First-principles data

compound, case, functional, remark, result
clean Ru(0001) surface, "reaction [C2H5O]* + Hf(MeCp)2Me(OMe) → Me* + [C2H5O]Hf(MeCp)2(OMe) (Hf(MeCp)2Me(OMe) = methoxo(methyl)bis(methylcyclopentadienyl)hafnium) at a full inhibitor layer of ethanol (bound by EtOH → C2H5O* + ½ H2; 5.7 per nm²), less one molecule per cell,, lateral cell area: 1.57 nm²", r2SCAN+rVV10, not checked against measurements; the separated products may be too high, reaction energy (from the separated reactants to the separated products) 0.36 eV
cyclo[C(CCH)CCCHCH](ads) → CHCC(C)CHCHC(ads) on Ir(211), -, optB88-vdW//rev-vdW-DF2, not checked against measurements, reaction energy (each species adsorbed separately) -0.42 eV
clean Cu(111) surface, "reaction HfCp(NMe2)3 → C11H22HfN3* + H* (by C-H scission; HfCp(NMe2)3 = (cyclopentadienyl)tris(dimethylamido)hafnium) at a full inhibitor layer of pyrrole (bound by pyrrole → C4H4N* + ½ H2; 4.0 per nm²), lateral cell area: 1.48 nm²", rev-vdW-DF2//r2SCAN+rVV10, "not checked against measurements; a product has no bond to the surface, and might desorb; the inhibitors move aside, over an unknown barrier", reaction energy (from the separated reactants to the adsorbed products) -0.29 eV
elementary step BH2Cl* + * → BHCl* + H* on W(110), -, RPBE//rev-vdW-DF2, not checked against measurements, reaction energy (each species adsorbed separately) -0.14 eV
methyl-functionalized amorphous SiO2 (model of SiOCH) with 2.8 Si-CH3/nm² and 1.4 OH/nm², "reaction [C4H10O3Si]H* + Ru(EtCp)2 → [C4H10O3Si]Ru(EtCp)* + EtCpH (Ru(EtCp)2 = bis(ethylcyclopentadienyl)ruthenium) at a full inhibitor layer of butyltrihydroxysilane (bound by Si(nBu)(OH)3 → SiC4H11O3* + H*; 2.8 per nm²), less one molecule per cell,, lateral cell area: 1.45 nm²", optB88-vdW//r2SCAN+rVV10, not checked against measurements; one patch of a glass that a learned potential made; the slab may have a lower form, reaction energy (from the separated reactants to the adsorbed products) -0.08 eV
"β-Si3N4(0001) surface with OH and NH densities of 6.0 and 6.0 nm⁻², respectively", "reaction O-H* + MoO2Br2 → O-MoO2Br* + HBr, lateral cell area: 1.50 nm²", optB88-vdW//r2SCAN+rVV10, not checked against measurements; the slab has a lower form, reaction energy (from the separated reactants to the adsorbed products) -0.20 eV; reaction energy (from the separated reactants to the separated products) 0.04 eV; desorption energy of the gaseous product 0.24 eV
N2H4* + Cl* -> NH2NH* + HCl* on Mo (110), -, optB88-vdW//rev-vdW-DF2, not checked against measurements, reaction energy (each species adsorbed separately) 1.22 eV
clean TiN(100), "reaction RuO4 → RuO3* + O* at a full inhibitor layer of CF3COOH (bound by CF3COOH → C2O2F3* + ½ H2; 5.6 per nm²), lateral cell area: 1.78 nm²", optB88-vdW//r2SCAN+rVV10, "not checked against measurements; other bonds change too; the inhibitors move aside, over an unknown barrier", reaction energy (from the separated reactants to the adsorbed products) 0.41 eV